Within PET-OMat-S+D3(BJ) (machine-learned potential), ScGeTe3 (P-31m) (on the lattice of ScSiTe3) is found to have a lowest zone-centre optic mode frequency (negative when imaginary) of 49.24 cm^-1.